| Crystal | Space group | Theory | Remark | θD [K] | lab value |
|---|---|---|---|---|---|
| rhombohedral Ni3TeO6 (trinickel tellurate) | No. 146 | HSE06+D3 | D3 may have made this false; near a switch in D3 | 571 | - |
| AlAs (aluminium arsenide) | - | B3LYP | - | 412 | Debye temperature 400 K (sphalerite) |